Computed values

formula  space group  case  theory  result
K4BeP2  R-3m  -  r2SCAN and r2SCAN+rVV10  ε∞ 3.98; lattice contribution to the permittivity ε_latt 3.61; refractive index 1.99; birefringence Δn 0.199; R (below Eg) 0.110; electronic polarisability 26.3 Å³ per formula unit
monoclinic calcium gallate  -  temp. 600 K  DFT-r2SCAN  κph 1.5 W/(m·K); κ_lat without phonon-isotope scattering 1.5 W/(m·K); lattice thermal conductivity κL for 100 nm grains 1.4 W/(m·K); lattice thermal diffusivity (D_lat) 0.52 mm²/s; ρc_v 2.89 MJ/(m³ K); heat-capacity-weighted anharmonic linewidth (% of frequency) 6.1